DFT results

Task: estimate the DFT (LDA) result for a 2D form of Sb2Te2S.
Answer: energy of mixing from Sb2Te3 and Sb2S3 as such sheets 25.98 meV/atom